DFT results

Within HSE06 at r2SCAN's lattice, Be on Ga's site next to P on N's site in wurtzite GaN (P63mc) (charge 0, Cs symmetry) is found to have a mean separation of the defect's beryllium atom from 3 neighbouring nitrogen atoms of 1.733 Å.